DFT results

[r2SCANh] Ta₄Sr₅O₁₅ (P3̄m1): formation energy = -3.32 eV/atom